First-principles data

| crystal | space group | system | theory | remark | result | observed |
|---|---|---|---|---|---|---|
| RuBi2 | Pnnm | (001) surface | r²SCAN+rVV10 | - | surface energy 1.12 J/m^2 | - |
| Pd3Zn | Pm-3m | - | r2SCAN | - | atomic volume 14.5 Å^3/atom | - |
| manganese mononitride | #216 | - | r²SCAN+rVV10 | - | E_form -0.49 eV per atom | - |
| Sr₂₄MoSi₇O₈ | #6 | - | r²SCAN+rVV10 | - | atomic volume 25.7 Å^3/atom | - |
| Gd₃Mg₂AlSi₂O₁₂ | #142 | - | r2SCAN | the magnetic order is undecided | maximum local magnetic moment 6.88 μ_B; net magnetization 0.00 T; FM stabilisation energy against the most favourable competing order -1 meV per magnetic atom | - |
| Co₂NbGa | #225 | - | r2SCAN | - | maximum local magnetic moment 1.18 μ_B; net magnetization 0.45 T; magnitude of the spin polarisation P at the Fermi energy 100 %; FM stabilisation energy against the most favourable competing order 122 meV per magnetic atom | saturation moment per atom 0.347 μB (L2_1) |
| BiTa₇V₇ReO₄₀ | #8 | - | r²SCANh | - | net spin moment 0.00 μB/atom | - |
| SrAu | #63 | - | r²SCAN+rVV10 | - | net spin moment 0.00 μB/atom | - |